[r2SCAN+rVV10 with HSE06 band edges] 4H-SnS2 in P63mc, S on Sn's site (remark: further charges may be stable): zero-phonon energy for electron capture at a centre of charge +1 = 1.85 eV, Franck–Condon relaxation energy on electron trapping by the +1 charge state = 0.26 eV, average phonon energy for electron capture in charge state +1 = 33 meV, lower-bound estimate of the Huang–Rhys parameter S for electron trapping in charge state +1 = 8.0, classical NMP barrier (e⁻ capture, initial charge state +1) = 2.40 eV, emission peak energy for radiative electron capture in charge state +1 = 1.59 eV
[r2SCAN+rVV10] diarsenic triselenide in Pnma, orthorhombic, (201) surface, Se termination above As3Se3: outward relaxation of surface Se atoms relative to the slab center = -0.15 Å
[r2SCAN] m-zirconium(IV) oxide, F–Si complex (F_i–Si_Zr) (remark: some electrons of Si_Zr–F_i(-3) may be the host's own; Si_Zr–F_i can rearrange into a lower defect; some electrons of Si_Zr(-2) may be the host's own; F_i can rearrange into a lower defect): association energy ((Si_Zr-F_i)³⁻ from Si_Zr²⁻ + F_i¹⁻, positive if bound) = 0.07 eV
[r2SCAN with HSE06 band edges] AlSiP3 in Pnma, C on P's site, site 8d at 0.11 0.06 0.61: (0/1-) CTL above the VBM = 0.02 eV, (0/1-) CTL below the CBM = 0.85 eV
[HSE06] B3 zinc monoxide, H at an interstitial site (H_i): (1+/0) CTL above the VBM = 2.37 eV, (1+/0) CTL below the CBM = 0.03 eV [experimental value: ZnO (P63mc): defect level below the conduction band 46 meV, or 0.046 eV (for H, donor, interstitial), defect level below the conduction band 30 meV (for H, donor, interstitial, EPR)]
[r2SCAN] I4K2O20U3 in P-1, triclinic, (010) surface, O termination above O and K: outward relaxation of surface O atoms relative to the slab center = 0.02 Å
[r2SCAN] LuZn2 in Imma, (011) surface, ending in Zn over Lu: average surface stress (f_xx + f_yy)/2 (positive in tension) = 0.8 N/m
[r2SCAN with HSE06 band edges] As4Be2GeSi in I-4, tetragonal, substitutional Al impurity at the Si site (AlSi), in the growth limit that most favours this defect: energy of formation for net charge 0 with the electron chemical potential at the VBM = 0.64 eV, energy of formation for net charge -1 with the electron chemical potential at the VBM = 0.68 eV
[r2SCAN with HSE06 band edges] magnesium monoxide in Fm-3m, cubic, Ti at an interstitial site (Ti_i) (remark: further charges may be stable): (1+/0) CTL above the VBM = 6.11 eV, (1+/0) CTL below the CBM = 0.44 eV
[HSE06] BaTeO3 in P21/m, (001) surface, ending in O over Te, from the bulk band edges: conduction band minimum below the vacuum level = 1.90 eV
[r2SCAN with HSE06 band edges] Sr(OH)2 in Pnma, La on Sr's site (remark: further charges may be stable): number of unpaired electrons in the +1 charge state = 0.00, number of unpaired electrons in the 0 charge state = 1
[HSE06] β-La2O6W in P212121, orthorhombic, La-on-W antisite (LaW), 4a site at (0.04, 0.38, 0.13) (remark: further charges may be stable): (3+/1+) CTL above the VBM = 1.41 eV, (3+/1+) CTL below the CBM = 3.34 eV, (1+/1-) CTL above the VBM = 1.69 eV, (1+/1-) CTL below the CBM = 3.06 eV, (1-/3-) CTL above the VBM = 1.96 eV, (1-/3-) CTL below the CBM = 2.79 eV
[PBE0] zircon-type hafnium(IV) silicate, P–P complex (PSi–PSi) (remark: some electrons of P_Si–P_Si(-6) may be the host's own; P_Si–P_Si(-6) may not be converged; the host may rearrange around P_Si–P_Si(-6); some electrons of P_Si(-3) may be the host's own): association energy ((P_Si-P_Si)⁶⁻ from P_Si³⁻ + P_Si³⁻, positive if bound) = -0.91 eV
[r2SCAN with HSE06 band edges] CdS2Zn in Pna21, orthorhombic, S-on-Cd antisite (SCd), in the growth limit that most favours this defect: energy of formation for net charge +2 with the electron chemical potential at the VBM = 1.22 eV, energy of formation for net charge +1 with the electron chemical potential at the VBM = 1.43 eV, energy of formation for net charge 0 with the electron chemical potential at the VBM = 2.13 eV, energy of formation for net charge -1 with the electron chemical potential at the VBM = 3.87 eV, energy of formation for net charge -2 with the electron chemical potential at the VBM = 5.70 eV
[HSE06] β-trisilicon tetranitride in P63/m, hexagonal, O–H complex (O_i–H_i): association energy ((H_i-O_i)¹⁺ from H_i¹⁺ + O_i⁰, positive if bound) = 0.43 eV
[HSE06] Ga3AlO6 in P-1, interstitial H: (1+/1-) CTL above the VBM = 4.22 eV, (1+/1-) CTL below the CBM = 0.41 eV
[r2SCAN+rVV10] SSb2Te2 in R-3m, rhombohedral: density of states at the Fermi level with spin-orbit coupling = 0.001 per eV per atom
[HSE06] Y2Be2GeO7 in P-421m, (100) surface, ending in O over Y, from the bulk band edges: conduction band minimum below the vacuum level = 0.78 eV
[r2SCAN with HSE06 band edges] BaSO4 in Pnma, K on Ba's site (remark: further charges may be stable): number of unpaired electrons in the 0 charge state = 1, number of unpaired electrons in the -1 charge state = 0.00
[r2SCAN with HSE06 band edges] β-sodium metagallate, Na-on-Ga antisite (NaGa): zero-phonon energy for electron capture at a centre of charge -1 = 1.22 eV, Franck–Condon relaxation energy on electron trapping by the -1 charge state = 0.96 eV, average phonon energy for electron capture in charge state -1 = 53 meV, lower-bound estimate of the Huang–Rhys parameter S for electron trapping in charge state -1 = 17.9, classical NMP barrier (e⁻ capture, initial charge state -1) = 0.02 eV
[PBE0] Si2N2O in Cmc21, B on Si's site next to interstitial H (remark: B_Si–H_i(-2) is lower with its parts further apart): (0/2-) CTL above the VBM = 5.34 eV
[r2SCAN+rVV10 with HSE06 band edges] MoS4Se2W2 in P-6m2, hexagonal, substitutional Mn impurity at the W site (MnW): number of unpaired electrons in the +1 charge state = 0.00, number of unpaired electrons in the 0 charge state = 1, number of unpaired electrons in the -1 charge state = 2
[r2SCAN] PrOs4B4 in P42/n, (001) surface, ending in Os2B2 over Pr: outward relaxation of surface B atoms relative to the slab center = -0.17 Å, outward relaxation of surface Os atoms relative to the slab center = -0.19 Å
[r2SCAN with HSE06 band edges] CuFSeSr in P4/nmm, tetragonal, F-on-Se antisite (FSe), in the growth limit that most favours this defect: E_form (E_F at midgap) = 2.24 eV
[r2SCAN] lanthanum aluminium oxide in I4/mcm, tetragonal, neutral vacant O site (VO), 8h position, fractional coordinates 0.23, 0.72, 0, under oxygen-rich conditions: formation energy of the unrelaxed defect = 6.74 eV, net magnetic moment change Δμ = 0.0 μB
[DD-RSH-CAM] BaO3Sr2 in P-3m1, trigonal, vacant O site (VO), crystallographic site 2d, x/a = 1/3, y/b = 2/3, z/c = 0.82 (remark: further charges may be stable): (2+/1+) CTL above the VBM = 3.34 eV, (2+/1+) CTL below the CBM = 2.23 eV, (1+/0) CTL above the VBM = 4.93 eV, (1+/0) CTL below the CBM = 0.65 eV
[r2SCAN+rVV10 with HSE06 band edges] AlInSb2 in I-42d, tetragonal, substitutional Si impurity at the Al site (SiAl), in the growth limit that most favours this defect (remark: further charges may be stable): energy of formation for net charge +1 with the electron chemical potential at the VBM = 0.14 eV, energy of formation for net charge 0 with the electron chemical potential at the VBM = 1.46 eV, energy of formation for net charge -1 with the electron chemical potential at the VBM = 2.76 eV, energy of formation for net charge -2 with the electron chemical potential at the VBM = 4.68 eV, energy of formation for net charge -3 with the electron chemical potential at the VBM = 6.38 eV
[r2SCAN] orthorhombic tungsten monoboride, (001) surface, a half layer of WB termination above WB: average surface stress (f_xx + f_yy)/2 (positive in tension) = 5.2 N/m
[r2SCAN] Fe7W6 μ phase, (01-12) surface, W2Fe2 termination above Fe: specific surface energy = 3.00 J m-2
[r2SCAN] N2ScY in R-3m, rhombohedral, (10-17) surface, a half layer of Sc termination above N: outward relaxation of surface Sc atoms relative to the slab center = -0.09 Å
[r2SCAN] O6Sc3Y in Ia-3, cubic: closest Sc–O contact distance = 2.08 Å, closest Y–O contact distance = 2.24 Å
[r2SCAN] Fe3Co in Cmcm, (110) surface, ending in FeCo over 2 Fe: outward relaxation of surface Co atoms relative to the slab center = -0.14 Å, outward relaxation of surface Fe atoms relative to the slab center = -0.03 Å